We ran HSE06 on Tl$_{2}$Sr$_{2}$(CO$_{3}$)$_{3}$ [I2$_{1}$3] and found that its calculated VBM–CBM gap is 4.83 eV.

We ran r2SCAN on Cu$_{2}$InCrS$_{4}$ [Cm] and found that its calculated VBM–CBM gap is 0.78 eV.